TaMoSi2C4 (P3m1), Ga substituting for Mo, 1 in 4 by r2SCAN meta-GGA -> DOS within ~0.4 eV of EF 0.341 states/eV per atom
Zn₂Au₁₀Sr (P1̄), neutral native gold interstitial (Auᵢ), supercell of 26 atoms by HSE06 hybrid DFT -> DOS within ~0.4 eV of EF 0.238 states/eV per atom
Mg6In8Ga (R-3) by DFT-LDA -> DOS within ~0.4 eV of EF 0.395 states/eV per atom
VPd9Zn2 (P4/mmm), neutral V-on-Zn antisite, 48-atom cell by vdW-DF3-opt2 -> DOS within ~0.4 eV of EF 0.858 states/eV per atom